Computed values

With r2SCAN+rVV10, we obtain for Ba₂MgAl₂As₄ in C2/m a d_NN(Al–As) of 2.39 Å, a d_NN(Mg–As) of 2.77 Å and a d_NN(Ba–As) of 3.34 Å.

Calculations on SrCoNiAs₂ in I4̄m2 with DFT (r2SCAN) yield a logarithmic volume derivative of the magnetic moment of 0.29 and a bulk modulus B of 68.6 GPa.

Calculations on K2MgHgF6 in Fm-3m with DFT (r2SCAN) yield a n(K 3p) per atom summed over filled states of 6.0, a K 3p-band center vs. VBM (occupied states) of -10.74 eV, a n(Hg 5d) per atom summed over filled states of 9.9, a Hg 5d-band center vs. VBM (occupied states) of -3.47 eV, a n(F 2p) per atom summed over filled states of 5.8 and a F 2p-band center vs. VBM (occupied states) of -1.98 eV.

Calculations on C₁₆H₁₇BrClNO₂ in P1̄ with r2SCAN+rVV10 yield an average Bader volume per C atom of 9.2 Å³, an average Bader volume per H atom of 6.3 Å³, an average Bader volume per O atom of 16.8 Å³, an average Bader volume per N atom of 10.7 Å³, an average Bader volume per Br atom of 38.5 Å³ and an average Bader volume per Cl atom of 27.4 Å³.

Calculations on La₂Ni₄Zn₅ in Fmmm with DFT (r2SCAN) yield an elastic stiffness C44 of 51.6 GPa, an elastic stiffness C55 of 49.7 GPa and an elastic stiffness C66 of 36.6 GPa.

Calculations on β-yttrium trialuminide in R3̄m with DFT (r2SCAN) yield a n(Y 4d) per atom summed over filled states of 2.5, an occupied Y 4d band center relative to the Fermi level of -2.23 eV, a n(Al 3p) per atom summed over filled states of 2.1 and an occupied Al 3p band center relative to the Fermi level of -3.19 eV.

Calculations on In₂Ga in C2/m with DFT (r2SCAN) yield a n(In 5s) per atom summed over filled states of 1.2, an occupied In 5s band center relative to the Fermi level of -4.76 eV, a n(In 5p) per atom summed over filled states of 1.7, an occupied In 5p band center relative to the Fermi level of -3.68 eV, a n(Ga 4s) per atom summed over filled states of 1.4 and an occupied Ga 4s band center relative to the Fermi level of -4.97 eV.

Calculations on MoFe₁₄Ga in Cmmm with DFT (r2SCAN) yield an electric field gradient V_zz at Mo of 5.01 ×10²¹ V/m², a η_Q(Mo) of 0.68, a Mo quadrupolar coupling constant C_Q (absolute value) of 2.67 MHz, a highest pure quadrupole resonance frequency of molybdenum of 0.744 MHz, an electric field gradient V_zz at Ga of 1.97 ×10²¹ V/m² and a η_Q(Ga) of 0.81.

Calculations on Ba₄IrO₆ in R3̄c with hybrid DFT (HSE06) yield a magnitude of the largest Ir magnetic moment within atomic spheres of 0.52 μ_B.

With DFT (r2SCAN), we obtain for Ba₂Mg₉In₃ in C2/c a bulk resistivity times mean free path along the axis where the product is largest of 43.0 ×10⁻¹⁶ Ω m².

With r2SCAN+U shifted to the HSE06 gap, we obtain for CsCrSnF₆ in Cm a refractive index (589 nm, 11° from c) of 1.58, a refractive index for 589 nm light polarised parallel to the b-axis of 1.61 and a principal refractive index at 589 nm (11° from a) of 1.63.

In experiments on Na5AgGe2S7 (monoclinic), the density is 2.912 g/cm³ (calculated from X-ray cell). Calculations on Na₅AgGe₂S₇ in C2/c with DFT (r2SCAN) yield a shear modulus μ of 14.5 GPa, a modulus of elasticity of 37.3 GPa, a transverse contraction ratio of 0.29, a density ρ of 2.92 g/cc, a bulk modulus B of 29.4 GPa and an A_U of 0.55.

With HSE06 + SOC, we obtain for rock-salt germanium selenide a m*_DOS (electrons) of 0.27 m_0, an effective density of states at the conduction band edge at 300 K of 3.5e+18 cm^-3, an effective mass of holes of 0.046 m_0, a hole density-of-states effective mass of 0.10 m_0 and an effective valence band density of states (300 K) of 8.5e+17 cm^-3.

Calculations on Ba₂LaPtO₆ in Fm3̄m with DFT (r2SCAN) yield an incompressibility of 135 GPa.

With DFT (r2SCAN), we obtain for Zr₂Ta₄In₃C₃ in C2/c a density of states at the Fermi level with spin-orbit coupling of 0.27 per eV per atom.

Calculations on Ca2Cu4ZnGe3 in P-4m2 with DFT (r2SCAN) yield a d_NN(Cu–Ge) of 2.38 Å, a d_NN(Cu–Zn) of 2.45 Å and a d_NN(Ca–Ge) of 3.13 Å.

With r2SCAN+rVV10, we obtain for Tl₃Ac₂NpTe₆ in C2/m a magnetic moment at the Np site of 3.86 μ_B.

Calculations on Sr₂CaPt₇Al₂ in R3̄m with DFT (r2SCAN) yield a calculated band gap of 0.0 eV.

With DFT (r2SCAN), we obtain for CaMgZn17 in R3m an imaginary part of the dielectric constant due to interband transitions at 3 eV of 12 and an imaginary part of the dielectric constant due to interband transitions at 5 eV of 2.9.

Calculations on Hf₅C₄N in Immm with DFT (r2SCAN) yield a n(Hf 5d) per atom summed over filled states of 2.6, an occupied Hf 5d band center relative to the Fermi level of -4.08 eV, a n(C 2p) per atom summed over filled states of 3.4, an occupied C 2p band center relative to the Fermi level of -3.32 eV, a n(N 2p) per atom summed over filled states of 4.2 and an occupied N 2p band center relative to the Fermi level of -4.77 eV.

With hybrid DFT (HSE06), we obtain for RbNa2B6O10Cl in P212121 a calculated E_g^dir of 6.82 eV and a calculated E_gap with SO coupling of 6.82 eV.

Calculations on OsOF₃ in Cmcm with r2SCAN+rVV10 shifted to the HSE06 gap yield an index of refraction along a at a wavelength of 589 nm of 2.02, a refractive index for 589 nm light polarised parallel to the b-axis of 3.12 and an index of refraction along c at a wavelength of 589 nm of 4.58.

With r2SCAN + SOC, we obtain for RbAsO2 in Pbcm a spin splitting of the valence band of 0.00 meV, a VB spin-splitting coefficient α of 0.00 eV Å, a spin splitting Δ_CB of 0.00 meV and a spin-splitting coefficient α_CB of 0.00 eV Å.

With r2SCAN+rVV10, we obtain for BaAuPuTe₃ in Cmcm a ΔE_f of -1.3 eV atom⁻¹.